## orthorhombic SnZr3 in #59
vdW-DF-cx results
calculated band gap: 0.00 eV
measured: SnZr3 (A15, Pm-3n): band gap 0 eV (a metal, no gap)

## tetragonal Ag2LaSn2 in #139, (100) surface plane, film 9.0 angstroms in thickness
DFT (LDA) results
calculated band gap: 0.00 eV